When a Ge vacancy near the interface of pseudomorphic Si0.5Ge0.5 on Si(001) (2.1 Å into the Si0.5Ge0.5 from interface 1, at a site bonded to 4 Si) is calculated with r2SCAN (remark: one site in one model; shallow levels aren't counted; a nearby site is lower; a lower state of another sort isn't counted), the stable defect charge at E$_{F}$ − E$_{V}$ = 0, with E$_{V}$ that of Si$_{0.5}$Ge$_{0.5}$ is 0.00 e and the charge state with the lowest formation energy for E$_{F}$ at the CBM of Si$_{0.5}$Ge$_{0.5}$ is -2 e.